MnZnSe₂ [R3m, No. 160] / GGA-PBEsol (remark: not the ground state) / largest single-site spin moment (m_max): 4.306 Bohr magnetons
NiO [Fm-3m] / r²SCAN+rVV10 (remark: not the ground state) / largest single-site spin moment (m_max): 1.677 Bohr magnetons; vs experimental value: ordered moment 1.9 μB (for Ni)